First-principles data

* TiWMo4Cr2C8 (Fmm2): r2SCAN meta-GGA (remark: doubtful: it includes the strain energy of another functional's geometry) energy of mixing from WMo2CrC4 and TiMo2CrC4 in the Pmm2 structure 7.404 meV/atom